DFT results

Crystal  System  Method  Remark  log10 θ_eq of the intact molecule at 250 °C, neglecting reactions
clean (111) surface of copper  (1-ethyl-1,4-cyclohexadiene)(ethylbenzene)ruthenium adsorbed on a full inhibitor layer of 3-hexyne (bound by hexyne → C6H9* + ½ H2; 2.7 per nm²), less one molecule per cell,, 1.48 nm² cell, gas at 10 Pa  transition-state theory on optB88-vdW//r2SCAN+rVV10  not checked against measurements; with estimated vibrations  -3.8
Si(100)-(2×1), with one H on each dimer atom, carrying the product of Si-H* + Ru(dmpd)2 → Si-Ru(dmpd)* + Hdmpd (with further changes of bonds)  H2 adsorbed, 1.18 nm² cell, gas at 10 Pa  transition-state theory on HSE06-D3(BJ)//r2SCAN+rVV10  not checked against measurements; includes a rearrangement of the surface; the precursor's own reaction is doubtful  -9.5
amorphous HfO2 with 6.7 OH per nm², carrying the product of O-H* + Ru(dmpd)2 → O-Ru(dmpd)* + Hdmpd  H2 adsorbed, 1.19 nm² cell, gas at 10 Pa  transition-state theory on ωB97M-V//r2SCAN+rVV10  not checked against measurements; one patch of a glass that a learned potential made; the precursor's own reaction is doubtful  -7.7
non-crystalline Al2O3 with 7.2 surface OH groups per square nanometer  H2 adsorbed on a full inhibitor layer of (dimethylamino)dimethyl(octyl)silane (bound by SiMe2(nOct)(NMe2) + H* → SiC10H23* + C2H7N; 2.7 per nm²), 1.11 nm² cell, gas at 10 Pa  transition-state theory on rev-vdW-DF2//r2SCAN+rVV10  r2SCAN+rVV10 missed its lab check on layers' densities and losses; includes a surface proton's move; one patch of a glass that a learned potential made; the slab has a lower form  -8.7
non-crystalline SiO2 with 4.1 surface OH groups per square nanometer  tricarbonyl(trimethylenemethane)ruthenium adsorbed on a full inhibitor layer of 1,3-diisopropylimidazol-2-ylidene (bound by IiPr + H* → C9H17N2*; 0.7 per nm²), 1.45 nm² cell, gas at 10 Pa  transition-state theory on HSE06-D3(BJ)//r2SCAN+rVV10  not checked against measurements; one patch of a glass that a learned potential made; the slab has a lower form; with estimated vibrations  -7.7
bare (100) face of TiN  H2 adsorbed on a full inhibitor layer of butyltrihydroxysilane (bound by Si(nBu)(OH)3 → SiC4H11O3* + ½ H2; 5.6 per nm²), 1.78 nm² cell, gas at 10 Pa  transition-state theory on optB88-vdW//r2SCAN+rVV10  r2SCAN+rVV10 missed its lab check on layers' densities and losses  -6.5
clean (110) surface of molybdenum  (cyclopentadienyl)indium adsorbed on a full inhibitor layer of (dimethylamino)trimethylsilane (bound by SiMe3(NMe2) → SiC5H14N* + ½ H2; 2.0 per nm²), less one molecule per cell,, 1.54 nm² cell, gas at 10 Pa  transition-state theory on rev-vdW-DF2//r2SCAN+rVV10  not checked against measurements; with estimated vibrations  0.0
clean (0001) surface of cobalt  bis(acetylacetonato)dicarbonylruthenium adsorbed, 1.47 nm² cell, gas at 10 Pa  transition-state theory on r2SCAN+rVV10  crowded by its periodic images; the adsorbed molecule has a nearly broken bond  0.0
clean (110) surface of tungsten  HfCl4 adsorbed on a full inhibitor layer of acetone (bound by acetone → C3H5O* + ½ H2; 4.7 per nm²), less one molecule per cell,, 1.48 nm² cell, gas at 10 Pa  transition-state theory on rev-vdW-DF2//r2SCAN+rVV10  not checked against measurements; with estimated vibrations  -7.8
bare Ru(0001)  dicobalt hexacarbonyl tert-butylacetylene adsorbed on a full inhibitor layer of (dimethylamino)trimethylsilane (bound by SiMe3(NMe2) → SiC5H14N* + ½ H2; 1.9 per nm²), 1.57 nm² cell, gas at 10 Pa  transition-state theory on optB88-vdW//r2SCAN+rVV10  not checked against measurements; it binds more strongly between the inhibitors; with estimated vibrations  -8.0
Ru(chd)(CO)2*-decorated amorphous Ta2O5 (4.7 OH per nm²), made by Ru(chd)(CO)3 → Ru(chd)(CO)2* + CO  H2 adsorbed, 1.27 nm² cell, gas at 10 Pa  transition-state theory on rev-vdW-DF2//r2SCAN+rVV10  not checked against measurements; one patch of a glass that a learned potential made; the precursor's own reaction is doubtful; the slab has a lower form  -7.5
disordered RuO2 layer on Ru(0001), with 3.8 OH per nm² (a model of ruthenium's native oxide)  tetrakis(ethylmethylamido)hafnium adsorbed, 1.57 nm² cell, gas at 10 Pa  transition-state theory on r2SCAN+rVV10  not checked against measurements; a lower, reacted state exists; includes a change of the surface's moments; includes a rearrangement of the surface; one patch of a glass that a learned potential made  0.0